First-principles data

compound  system  functional  remark  result
clean (110) surface of tungsten  MoCl5 adsorbed on a full inhibitor layer of 1-octanethiol (bound by OctSH → C8H17S* + ½ H2; 6.1 per nm²), less one molecule per cell,, 1.48 nm² slab cell, gas phase at 10 Pa  transition-state theory on optB88-vdW//r²SCAN+rVV10  not checked against measurements; it binds more strongly between the inhibitors; the adsorbed precursor is ionized, so this holds only at about one per cell; with estimated vibrations  log10 of the equilibrium fractional coverage of the molecular (non-dissociated) precursor state at 400 °C, ignoring its reactions -4.9
wurtzite CoO(0001) with 5.7 bridging OH per nm² (a model of cobalt's native oxide)  reaction MoO2Cl2 → MoO2Cl* + Cl* at a full inhibitor layer of aniline (bound by aniline + OH* → C6H6N* + H2O; 3.6 per nm²), less one molecule per cell,, 1.40 nm² cell, gas at 10 Pa  transition-state theory on optB88-vdW//r²SCAN+rVV10  not checked against measurements; from a constrained structure, not a true saddle; its electronic state is in doubt; other bonds change too; the constraint may raise the top; this method nearly closes the oxide's gap; with estimated vibrations  base-10 logarithm of the reverse rate coefficient in s⁻¹ at 400 °C 4.9
amorphous TiO2 with 4.1 OH per nm²  reaction O-[C3H9Si]* + HfCl4 → O-HfCl3* + [C3H9Si]Cl at a full inhibitor layer of (dimethylamino)trimethylsilane (bound by SiMe3(NMe2) + H* → SiC3H9* + C2H7N; 3.4 per nm²), 1.46 nm² cell, gas at 10 Pa  transition-state theory on HSE06-D3(BJ)//r²SCAN+rVV10  not checked against measurements; from a constrained structure, not a true saddle; includes a rearrangement of the surface; one patch of a glass that a learned potential made; the top may be a constrained point on the way into the layer; with estimated vibrations  base-10 logarithm of the reverse rate coefficient in s⁻¹ at 250 °C 1.2
clean (111) surface of copper  reaction Hf(NMe2)4 → C8H23HfN4* + H* (by C-H scission; Hf(NMe2)4 = tetrakis(dimethylamido)hafnium) at a full inhibitor layer of 1,3-diisopropylimidazol-2-ylidene (bound by IiPr → IiPr*; 1.3 per nm²), less one molecule per cell,, A = 1.48 nm² per cell  r²SCAN+rVV10  an unconfirmed saddle  atoms-in-molecules (AIM) charge of the reacting Cu atom at the transition state 0.09 e; atoms-in-molecules (AIM) charge of the reacting C atom at the transition state 0.56 e; atoms-in-molecules (AIM) charge of the reacting H atom at the transition state -0.22 e
a-InGaZnO₄ (6.9 OH/nm²)  (1-ethyl-1,4-cyclohexadiene)(ethylbenzene)ruthenium adsorbed, A = 1.16 nm² per cell  HSE06-D3(BJ)//r²SCAN+rVV10  not checked against measurements; crowded by its periodic images; one patch of a glass that a learned potential made; the slab has a lower form  molecular adsorption energy (negative if bound) -1.35 eV
clean (0001) surface of cobalt  reaction C2H5O* → C2H5* + O* at a full inhibitor layer of ethanol (bound by EtOH → C2H5O* + ½ H2; 5.4 per nm²), A = 1.47 nm² per cell  transition-state theory on optB88-vdW//r²SCAN+rVV10  r2SCAN+rVV10 missed its lab check on layers' densities and losses; with estimated vibrations  log10 of the forward rate coefficient in s⁻¹ at 250 °C 1.2
methylated amorphous SiO2 (a model of SiOCH), with 2.8 Si-CH3 and 1.4 OH per nm², carrying the product of O-H* + Ru(acac)2(CO)2 → O-Ru(acac)(CO)2* + Hacac  H2 adsorbed, A = 1.45 nm² per cell  transition-state theory on r²SCAN+rVV10  not checked against measurements; one patch of a glass that a learned potential made; the slab may have a lower form  activation energy for molecular desorption from the Arrhenius equation at 250 °C 0.42 eV; log₁₀ of the Arrhenius prefactor for desorption of the intact molecule, in s⁻¹, at 250 °C 15.5; log10 of the molecular desorption rate constant in s⁻¹ at 150 °C 10.4; log10 of the molecular desorption rate constant in s⁻¹ at 250 °C 11.4; log10 of the molecular desorption rate constant in s⁻¹ at 350 °C 12.0; log10 of the molecular desorption rate constant in s⁻¹ at 450 °C 12.5
amorphous HfO2 with 6.7 OH per nm²  reaction O-H* + Hf(NO3)4 → O-Hf(NO3)3* + HNO3 at a full inhibitor layer of bis(dimethylamino)dimethylsilane (bound by SiMe2(NMe2)2 + H* → SiC4H12N* + C2H7N; 1.7 per nm²), 1.19 nm² cell, gas at 10 Pa  transition-state theory on HSE06-D3(BJ)//r²SCAN+rVV10  not checked against measurements; an unconfirmed saddle; one patch of a glass that a learned potential made; with estimated vibrations  log10 of the net rate per site in s⁻¹ at 150 °C, ignoring competing reactions 4.0; log10 of the net rate per site in s⁻¹ at 250 °C, ignoring competing reactions 3.2; log10 of the net rate per site in s⁻¹ at 350 °C, ignoring competing reactions 2.2